DFT results

r2SCAN meta-GGA gives an O atom (bonded to 2 In and 1 Ga; 3.77 Å from the defect) at an O vacancy holding one H (charge +1; as H on metal; the missing O was bonded to 2 In and 1 Ga; nearest metals Ga at 1.9 Å, In at 2.0 Å, In at 2.1 Å, Ga at 3.4 Å and In at 3.6 Å) in amorphous In-Ga oxide (In:Ga = 2:1) (remark: not checked against measurements; a learned potential made the glass; without the cell's charged background, about 0.2 eV higher per unit of positive charge; with the core hole its sign may differ) an initial-state contribution to the O 1s binding energy shift from the average over O atoms in the defect-free film of -0.15 eV and an O 1s binding energy shift in the initial-state approximation, relative to the same atom without the defect of 0.00 eV.